monoclinic Bi3Sb2Te2 (space group C2/m) by r2SCAN+rVV10 -> shear modulus 13 GPa, Young's modulus 35 GPa
Mo3Os2C (space group P4132) by r2SCAN -> shear modulus 128 GPa, Young's modulus 340 GPa
hexagonal La2Ni3Ga (space group P63/mmc) by r2SCAN -> shear modulus 16 GPa, Young's modulus 45 GPa
orthorhombic WMn2B4 (space group Immm) by r2SCAN -> shear modulus 210 GPa, Young's modulus 503 GPa
monoclinic Sc3Te2S2 (space group C2/m) by r2SCAN -> shear modulus 37 GPa, Young's modulus 92 GPa
hexagonal CaGaGe (space group P63/mmc) by PBEsol -> shear modulus 36 GPa, Young's modulus 88 GPa
tetragonal Ca4CdTl3 (space group I4/mmm) by r2SCAN -> shear modulus 23 GPa, Young's modulus 57 GPa
tetragonal ordered Sn0.25Ge0.25Si0.5 (space group I-42d) by r2SCAN -> shear modulus 51 GPa, Young's modulus 125 GPa
rhombohedral RbNiAsO4 (space group R-3) by r2SCAN+U -> shear modulus 27 GPa, Young's modulus 71 GPa
orthorhombic Mg3Fe2O7 (space group Cmc21) by r2SCAN+U -> shear modulus 78 GPa, Young's modulus 202 GPa
orthorhombic Pt3Cu3Al2 (space group Pmmm) by PBEsol -> shear modulus 83 GPa, Young's modulus 220 GPa
Mg2GaAsN4 (space group Pmn21) by r2SCAN -> shear modulus 83 GPa, Young's modulus 212 GPa